{"formula": "VO", "sg": "P4/nmm", "case": "(001) surface, 4.5 Å film", "xc": "LDA+SOC", "remark": "doubtful", "work function [eV]": 4.16}
{"formula": "AlIn5As6", "sg": "P-1", "xc": "OFR2", "density of states within about 0.4 eV of the Fermi level [states/eV per atom]": 0.492}
{"formula": "In8Te3Se4S", "sg": "P3m1", "case": "Br substituting for Se (site 3 of 4), 1 in 12", "xc": "DFT (LDA)", "remark": "doubtful: it includes the strain energy of another functional's geometry", "substitution energy [eV]": 0.32}
{"formula": "AgIn5", "sg": "I4/mcm", "case": "Sn substituting for In (9-fold site), 1 in 20", "xc": "r2SCAN+SOC", "remark": "doubtful: it includes the strain energy of another functional's geometry", "substitution energy [eV]": 0.36}
{"formula": "Bi2Mn2Ca", "sg": "P-3m1", "case": "gallium substitutional on manganese, sublattice concentration 1/12", "xc": "DFT (LDA)", "net spin moment of the cell [μB]": 5.937, "largest spin moment on one atom [μB]": 4.556}
{"formula": "Hf5S6Se2Te2", "sg": "Cm", "case": "Lu substituting for Hf (next to 4 S, 1 Se and 1 Te), 1 in 10", "xc": "rev-vdW-DF2", "remark": "doubtful: it includes the strain energy of another functional's geometry", "substitution energy [eV]": -0.53}
{"formula": "Pb4SnS2Se3", "sg": "R3m", "case": "Cl substituting for Se (site 3 of 3), 1 in 12", "xc": "PET-MAD-S 1.6 (machine-learned potential)", "substitution energy [eV]": -0.51}
{"formula": "NaC(010) surface", "sg": "Immm", "case": "film thickness 13.5 Å", "xc": "DFT (LDA)", "calculated smallest direct gap [eV]": 3.219}
{"formula": "Bi2ZnO4", "sg": "C2/m", "xc": "SevenNet-l3i5 (machine-learned potential)", "volume [Å³ per atom]": 15.7}
{"formula": "hexagonal Tb2O3(0001) surface", "case": "film thickness 11.5 Å", "xc": "DFT (PBEsol)", "density of states within about 0.2 eV of the Fermi level [states/eV per atom]": 2.697, "spin polarisation near the Fermi level [%]": -100, "largest spin moment on one atom [μB]": 5.822}
{"formula": "AuCu5Zn2", "sg": "Pbam", "case": "neutral Zn vacancy, 32-atom cell", "xc": "DFT (PBEsol)", "density of states within about 0.4 eV of the Fermi level [states/eV per atom]": 0.300}
{"formula": "LaCoIrGe2", "sg": "I-4m2", "xc": "hybrid DFT (HSE06)", "remark": "doubtful: it includes the strain energy of another functional's geometry", "formation energy [eV per atom]": -0.70}
{"formula": "Rh2FeS4", "sg": "I4_1/amd", "case": "neutral carbon interstitial defect, 28-atom supercell, referenced to the pure elements", "xc": "MACE-MPA-0 (machine-learned potential)", "formation energy [eV]": 2.66}
{"formula": "Hg2Cd2MgSe5", "sg": "I-4m2", "xc": "DFT (r2SCAN)", "volume [Å³ per atom]": 28.6}
{"formula": "SrAg2S2", "sg": "I41/amd", "xc": "DD-r2SCANH", "calculated widest gap near the Fermi level [eV]": 3.509, "calculated gap between filled and empty levels [eV]": 3.509}
{"formula": "SnIn3Cu8", "sg": "Cm", "case": "neutral vacancy on the indium sublattice (next to 12 Cu, 1 In and 3 Sn), 36-atom supercell, referenced to the pure elements", "xc": "DFT (PBEsol)", "formation energy [eV]": 0.55}
{"formula": "cubic Rb2TiF6", "sg": "Fm-3m", "case": "neutral Ti interstitial, 36-atom cell", "xc": "DFT (r2SCAN)", "remark": "doubtful: the run may have ended in a false, metastable or unconverged electronic or spin state", "largest spin moment on one atom [μB]": 1.448}
{"formula": "BiNiF5", "sg": "C2/c", "case": "oxygen substitutional on fluorine (site 1 of 3), sublattice concentration 1/20", "xc": "DD-r2SCANH", "remark": "not the ground state; doubtful", "calculated widest gap near the Fermi level [eV]": 4.408}
{"formula": "MnFe2Ga", "sg": "Fm-3m", "case": "(110) surface, 6.0 Å film", "xc": "hybrid DFT (HSE06)", "remark": "not the ground state; doubtful", "work function [eV]": 4.54}
{"formula": "Hf2NbMo3", "sg": "R-3m", "case": "Zr substituting for Hf, 1 in 8", "xc": "DFT (r2SCAN)", "lattice constant a [Å]": 5.354, "lattice constant c [Å]": 13.34, "mean distance from the doped site to its 16 nearest neighbours [Å]": 3.198, "change in volume per atom [%]": 0.266}
{"formula": "Zn3Mg2S4Te", "sg": "R3m", "xc": "DFT (PBEsol)", "formation energy [eV per atom]": -0.87}
{"formula": "NiCuO2(100) surface", "sg": "C2/m", "case": "film thickness 4.8 Å", "xc": "DFT (LDA)", "density of states within about 0.2 eV of the Fermi level [states/eV per atom]": 1.125, "largest spin moment on one atom [μB]": 0.000}
{"formula": "GaTi6Si", "sg": "P-6m2", "xc": "HSE12s+SOC", "density of states within about 0.4 eV of the Fermi level [states/eV per atom]": 0.574}
{"formula": "MgZn4Se5", "sg": "I-4", "xc": "DFT (PBEsol)", "lowest optical phonon at the zone centre (negative if imaginary) [cm⁻¹]": 72.22}